Computed values

Formula & Space group & expt. & Theory & Compression modulus [GPa] \\
\hline
GaAl2In3N6 & Cm, No. 8 & - & PET-OMat-S (machine-learned potential) & 146 \\
ordered Zn0.75Cd0.25S0.25Se0.25Te0.5 & Pmm2, No. 25 & - & GGA-PBE & 48 \\
ordered Zn0.25Hg0.75Te & P-43m, No. 215 & - & PBEsol+D3(BJ)-ATM & 49 \\
Au2Ni3 & R-3m, No. 166 & - & EAM (force field) & 133 \\
TiSc2SiO7 & Cm, No. 8 & - & SevenNet-0+D3(BJ) (machine-learned potential) & 131 \\
rock-salt LiCl & Fm-3m & bulk modulus 31.9 GPa (piston volume) & PET-MAD-S 1.6 (machine-learned potential) & 35 \\
Zn3CdMg2O6 & Cm, No. 8 & - & GGA-PBEsol & 127 \\
MgHgSeTe & Cm & - & PET-OMat-S (machine-learned potential) & 38 \\
Na3BSe3 & C2/c, No. 15 & - & PET-OMat-S (machine-learned potential) & 16 \\
BiPt2Y2Sb & R3m, No. 160 & - & GGA-PBE & 93 \\
Pd (palladium) & - & bulk modulus 184 GPa (fcc) & GGA-PBE & 172 \\
Sn3N4 (tritin tetranitride) & I-43d, No. 220 & Sn3N4 (γ, spinel, Fd-3m): bulk modulus 149 GPa (equation of state) & MACE-MPA-0 (machine-learned potential) & 111 \\
Sb2Te3 (antimony tritelluride) & Pnma, No. 62 & Sb2Te3 (R-3m): bulk modulus 44.8 GPa (single crystal) & MACE-MPA-0+D3(BJ) (machine-learned potential) & 24 \\
W2S5O & I4/mmm, No. 139 & - & LDA & 131 \\
Al3NiPt & P3m1, No. 156 & - & GGA-PBE & 140 \\
PbCsICl2 & P4/mmm, No. 123 & - & PET-OMAD-S (machine-learned potential) & 20 \\
ordered AgAl0.5Ga0.5Te2 & I-4, No. 82 & - & GGA-PBE & 42 \\
ordered AlP0.2As0.8 & R3m, No. 160 & - & GGA-PBEsol & 75 \\
MoHfAs4 & Cm, No. 8 & - & GGA-PBEsol & 132 \\
YNbO4 (yttrium orthoniobate) & P2_1, No. 4 & - & GGA-PBE & 134 \\
Zn4MgS2O3 & Cm, No. 8 & - & GGA-PBEsol & 105 \\
ordered Al0.5In0.5GaO3 & Cm, No. 8 & - & SevenNet-l3i5 (machine-learned potential) & 141 \\
WNb3C4 & Pm-3m, No. 221 & - & PET-MAD-S 1.6 (machine-learned potential) & 277 \\
CdPb3S4 & R-3m, No. 166 & - & GGA-PBE & 57 \\
ordered Hg0.25Zn0.75S0.5Se0.5 & Amm2, No. 38 & - & LDA & 73 \\
Hg2SSe & P3m1 & - & PET-OMat-S (machine-learned potential) & 45 \\
AlGaInSb3 & P3m1, No. 156 & - & PET-OMAD-S+D3(BJ) (machine-learned potential) & 52 \\
ordered Mg0.5Zn0.5O & P-4m2, No. 115 & - & GGA-PBE & 122 \\
AlIn2PSb2 & P3m1, No. 156 & - & PET-MAD-S 1.6 (machine-learned potential) & 52 \\
ordered Sn0.25Ge0.25Si0.5O2 & P1, No. 1 & - & SevenNet-l3i5 (machine-learned potential) & 12 \\
Cd4BeSe2Te3 & Cm, No. 8 & - & PET-OMAD-S (machine-learned potential) & 47 \\
PbSn3Se2S2 & P4/mmm, No. 123 & - & r²SCAN & 56 \\